Formula; Space group; System; Functional; Result
(0001)-oriented hexagonal Ba4Al5 surface; P6_3/mmc, No. 194; top layer Ba, then Al; r2SCAN meta-GGA; Δz of surface Ba (positive away from the slab center) -0.11 Å
(11-1)-oriented monoclinic BeAs2 surface; C2/c, No. 15; top layer Be3As3, then 4 As; r2SCAN meta-GGA; "Δz of surface Be (positive away from the slab center) -0.48 Å; Δz of surface As (positive away from the slab center) 0.19 Å"
(100)-oriented B1 ScS surface; -; top layer ScS, then ScS; r2SCAN meta-GGA; "Δz of surface Sc (positive away from the slab center) -0.20 Å; Δz of surface S (positive away from the slab center) 0.16 Å"
(001)-oriented triclinic KZn(HPO4)(H2PO4)·H2O surface; P-1, No. 2; top layer H, then H2O2; r2SCAN meta-GGA; Δz of surface H (positive away from the slab center) -1.07 Å
(010)-oriented orthorhombic BeB2C2 surface; Pmmn, No. 59; top layer Be, then B4C4; r2SCAN meta-GGA; Δz of surface Be (positive away from the slab center) -0.25 Å
(10-11)-oriented trigonal BaGa2H2 surface; P-3m1, No. 164; top layer H, then Ga; r2SCAN meta-GGA; Δz of surface H (positive away from the slab center) -0.03 Å
(10-10)-oriented C40 NbSi2 surface; P6_222, No. 180; top layer a half layer of Nb, then 2 Si; r2SCAN meta-GGA; Δz of surface Nb (positive away from the slab center) -0.27 Å
(013)-oriented monoclinic Y2WO6 surface; P2/c, No. 13; top layer a half layer of O, then O; r2SCAN meta-GGA; Δz of surface O (positive away from the slab center) 0.18 Å
(001)-oriented orthorhombic TiO(SO4)·H2O surface; P2_12_12_1, No. 19; top layer O, then OH; r2SCAN meta-GGA; Δz of surface O (positive away from the slab center) 0.20 Å
(100)-oriented monoclinic PdGeSeS2 surface; C2/m, No. 12; top layer S, then S and Pd; r²SCAN+rVV10; Δz of surface S (positive away from the slab center) 0.01 Å
(100)-oriented tetragonal FeTiTaO6 surface; P4_2nm, No. 102; top layer 3 O, then FeTiTa; r²SCAN+U; Δz of surface O (positive away from the slab center) 0.06 Å
(010)-oriented orthorhombic NiC6N2H4Br2 surface; Pmc2_1, No. 26; top layer H (out of HBr), then C (out of 3 C), H, H, 2 C (out of 3 C), Br (out of HBr) and CN; r²SCAN+rVV10; Δz of surface H (positive away from the slab center) -0.02 Å
(111)-oriented triclinic TmWO4Cl surface; P-1, No. 2; top layer Tm, then O; r2SCAN meta-GGA; Δz of surface Tm (positive away from the slab center) -0.47 Å
Ca2Cu; Pnma; (101) surface, ending in Ca over Ca and Ca; r²SCAN+rVV10; Δz of surface Ca (positive away from the slab center) -0.11 Å
Sr3In5; Cmcm; (010) surface, ending in 2 Sr over 2 In; r2SCAN meta-GGA; Δz of surface Sr (positive away from the slab center) -0.02 Å
(001)-oriented tetragonal SrAu2Sn2 surface; P4/nmm, No. 129; top layer a half layer of Au, then Sn; r2SCAN meta-GGA; Δz of surface Au (positive away from the slab center) -0.63 Å
La2ZnRhO6; P21/c; (11-3) surface, ending in O over 3 O; r2SCAN meta-GGA; Δz of surface O (positive away from the slab center) -0.38 Å
Yb2Ge2O7; Fd-3m; (110) surface, ending in half a plane of YbGe over 2 O; r2SCAN meta-GGA; "Δz of surface Yb (positive away from the slab center) -0.04 Å; Δz of surface Ge (positive away from the slab center) -0.54 Å"
(11-1)-oriented monoclinic Ca2Pd2Ga surface; C2/c, No. 15; top layer Ga, then Ca; r2SCAN meta-GGA; Δz of surface Ga (positive away from the slab center) -0.19 Å
(001)-oriented monoclinic Ba2Ir3O10 surface; C2/m, No. 12; top layer a half layer of O, then IrO2; r2SCAN meta-GGA; Δz of surface O (positive away from the slab center) -0.16 Å
(110)-oriented cubic Cu3VSe4 surface; P-43m, No. 215; top layer a half layer of Cu2Se2, then CuVSe2; r2SCAN meta-GGA; "Δz of surface Se (positive away from the slab center) 0.02 Å; Δz of surface Cu (positive away from the slab center) -0.33 Å"
(010)-oriented monoclinic CaMgSi2O6 surface; C2/c, No. 15; top layer Mg, then 2 O; r2SCAN meta-GGA; Δz of surface Mg (positive away from the slab center) -0.92 Å
(101)-oriented tetragonal SrIrPtSn2 surface; P4/nmm, No. 129; top layer a half layer of Sr, then PtSn; r2SCAN meta-GGA; Δz of surface Sr (positive away from the slab center) -0.33 Å
(001)-oriented orthorhombic PbSe surface; Cmcm, No. 63; top layer PbSe, then PbSe; r²SCAN+rVV10; "Δz of surface Pb (positive away from the slab center) -0.14 Å; Δz of surface Se (positive away from the slab center) -0.05 Å"
Ba3Zn2P4; C2/m; (010) surface, ending in Ba3Zn2P4 over Ba3Zn2P4; r²SCAN+rVV10; "Δz of surface Ba (positive away from the slab center) -0.06 Å; Δz of surface P (positive away from the slab center) -0.03 Å; Δz of surface Zn (positive away from the slab center) -0.19 Å"
(0001)-oriented hexagonal La5Si3O13 surface; P6_3/m, No. 176; top layer La, then 3 O; r2SCAN meta-GGA; Δz of surface La (positive away from the slab center) -0.40 Å
(100)-oriented triclinic CaSi2B2O8 surface; P-1, No. 2; top layer O, then SiO; r2SCAN meta-GGA; Δz of surface O (positive away from the slab center) 0.11 Å
Pb; Fm-3m; (111) surface, ending in Pb over Pb; r2SCAN meta-GGA; Δz of surface Pb (positive away from the slab center) -0.24 Å
(001)-oriented MgAlCrO4 spinel surface; Imma, No. 74; top layer a half layer of Al2O4, then Mg; r²SCAN+U; Δz of surface Al (positive away from the slab center) -0.35 Å
(011)-oriented orthorhombic SrLaAgSeS2 surface; Cmcm, No. 63; top layer Ag, then S; r²SCAN+rVV10; Δz of surface Ag (positive away from the slab center) 0.01 Å
(110)-oriented cubic NaBa2OsO6 surface; Fm-3m, No. 225; top layer 2 O, then NaBa2OsO2; r2SCAN meta-GGA; Δz of surface O (positive away from the slab center) -0.18 Å
(110)-oriented orthorhombic Sr2CaSn5 surface; Cmcm, No. 63; top layer Sn, then Sn and 2 Sr; r2SCAN meta-GGA; Δz of surface Sn (positive away from the slab center) 0.17 Å